Calculated properties

formula	space group	case	theory	result	observed
Ga2Al5As2Sb5	R3m	-	DFT (r2SCAN)	a-axis lattice constant 4.263 angstrom; c 73.19 angstrom; density ρ 4.469 g cm⁻³; nearest-neighbor distance averaged over all atoms 2.577 angstrom	-
Cs2ZnCl3F2	Amm2, No. 38	-	DFT (r2SCAN)	a-axis lattice constant 4.296 angstrom; b 9.436 angstrom; c 10.76 angstrom; density ρ 3.620 g cm⁻³; nearest-neighbor distance averaged over all atoms 2.397 angstrom; shortest Zn–neighbor distance in the first coordination shell 1.934 angstrom	-
Sn2WMoSe8	P3m1, No. 156	-	rev-vdW-DF2	a-axis lattice constant 3.526 angstrom; c 25.41 angstrom; density ρ 6.977 g cm⁻³; nearest-neighbor distance averaged over all atoms 2.660 angstrom; shortest Se–neighbor distance in the first coordination shell 2.592 angstrom; first-shell Se bond distance (max.) 2.747 angstrom	-
Au5BiS4	P-1, No. 2	-	DFT (PBEsol)	a-axis lattice constant 4.100 angstrom; b 7.632 angstrom; c 7.702 angstrom; density ρ 9.877 g cm⁻³; nearest-neighbor distance averaged over all atoms 2.363 angstrom	-
Ir2AgPt3Ni2Al8	Amm2, No. 38	-	DFT (r2SCAN)	a-axis lattice constant 5.884 angstrom; b 5.874 angstrom; c 12.72 angstrom; density ρ 10.65 g cm⁻³; nearest-neighbor distance averaged over all atoms 2.542 angstrom	-
Li3N	P6/mmm	+2% biaxial strain in the (0001) plane	DFT (r2SCAN)	a-axis lattice constant 3.681 angstrom; c 3.849 angstrom; density ρ 1.280 g cm⁻³; nearest-neighbor distance averaged over all atoms 2.025 angstrom; shortest Li–neighbor distance in the first coordination shell 1.925 angstrom; first-shell Li bond distance (max.) 2.126 angstrom	unstrained Li3N (hexagonal, P6/mmm): density 1.27 g/cm³ (298 K); unstrained Li3N (α, P6/mmm): a = 3.648, c = 3.875 Å
Ba8Sn3GeP8	P1	-0.8% biaxial strain in the (001) plane	DFT (r2SCAN)	a-axis lattice constant 7.612 angstrom; b 8.694 angstrom; c 9.777 angstrom; density ρ 4.720 g cm⁻³; nearest-neighbor distance averaged over all atoms 2.736 angstrom; shortest P–neighbor distance in the first coordination shell 2.298 angstrom	-
sphalerite ZnSe	-	-	hybrid DFT (HSE06)	a-axis lattice constant 5.699 angstrom; density ρ 5.181 g cm⁻³; nearest-neighbor distance averaged over all atoms 2.468 angstrom; shortest Zn–neighbor distance in the first coordination shell 2.468 angstrom; first-shell Zn bond distance (max.) 2.468 angstrom	a = 5.67 Å (zincblende, 300 K), density 5.263 g/cm³
Pt5SnSb	P4/mmm, No. 123	3 GPa	DFT (r2SCAN)	a-axis lattice constant 3.989 angstrom; c 7.643 angstrom; density ρ 16.60 g cm⁻³; nearest-neighbor distance averaged over all atoms 2.721 angstrom; shortest Sn–neighbor distance in the first coordination shell 2.821 angstrom; first-shell Sn bond distance (max.) 2.846 angstrom	-
Cs2LiNF6	Fm-3m	-	hybrid DFT (HSE06)	a-axis lattice constant 8.489 angstrom; density ρ 4.351 g cm⁻³; nearest-neighbor distance averaged over all atoms 2.124 angstrom; shortest N–neighbor distance in the first coordination shell 1.827 angstrom; first-shell N bond distance (max.) 1.827 angstrom	-
Au3Ni4In2	C2/m	-	DFT (r2SCAN)	a-axis lattice constant 8.026 angstrom; b 4.103 angstrom; c 8.194 angstrom; density ρ 13.14 g cm⁻³; nearest-neighbor distance averaged over all atoms 2.640 angstrom; conventional-cell β 98.75 deg	-
NbW2CN2	Amm2	-2% uniaxial strain along [100]	DFT (r2SCAN)	a-axis lattice constant 2.789 angstrom; b 2.930 angstrom; c 15.23 angstrom; density ρ 13.36 g cm⁻³; nearest-neighbor distance averaged over all atoms 2.183 angstrom; shortest N–neighbor distance in the first coordination shell 2.182 angstrom	-
Cr2Se2ClI	Pmm2	-	r2SCAN+rVV10	a-axis lattice constant 3.652 angstrom; b 5.018 angstrom; c 7.973 angstrom; density ρ 4.822 g cm⁻³; nearest-neighbor distance averaged over all atoms 2.508 angstrom; shortest I–neighbor distance in the first coordination shell 2.688 angstrom	-
HfZr2Co9	R-3m, No. 166	-	DFT (r2SCAN)	a-axis lattice constant 4.725 angstrom; c 23.50 angstrom; density ρ 9.772 g cm⁻³; nearest-neighbor distance averaged over all atoms 2.444 angstrom; shortest Hf–neighbor distance in the first coordination shell 2.728 angstrom; first-shell Hf bond distance (max.) 3.240 angstrom	-
Y6As2Sb3Bi	C2/m, No. 12	(001) plane strained biaxially by -1%	DFT (r2SCAN)	a-axis lattice constant 18.61 angstrom; b 4.264 angstrom; c 8.698 angstrom; density ρ 6.207 g cm⁻³; nearest-neighbor distance averaged over all atoms 2.967 angstrom; shortest As–neighbor distance in the first coordination shell 2.914 angstrom	-
chalcopyrite CuAlTe2	-	-1.5% axial strain in the [001] direction	hybrid DFT (HSE06)	a-axis lattice constant 6.106 angstrom; c 11.83 angstrom; density ρ 5.208 g cm⁻³; nearest-neighbor distance averaged over all atoms 2.610 angstrom; shortest Cu–neighbor distance in the first coordination shell 2.604 angstrom; first-shell Cu bond distance (max.) 2.604 angstrom	unstrained CuAlTe2 (chalcopyrite, I-42d): a = 5.976, c = 11.8 Å (298 K), density 5.5 g/cm³